Simulation summary

r²SCAN+rVV10 predicts that GaN(0001) after 7.6 HCl per nm² adsorb on a surface having three Ga–OH and one Ga–H$_{2}$O per four top-layer Ga atoms (surface area of 1.05 nm² per cell) (remark: a rebuilt layer, which a real surface needn't reach; from a provisional projection; the polar slab has an unscreened field; the starting surface has a lower form) has an avg. ICOHP (N–Ga back bonds, intact), before modification, surface N binding 1 added H of -5.79 eV and a final-state average ICOHP of the unbroken back bonds to Ga of surface N atoms having 1 added H neighbours of -5.64 eV.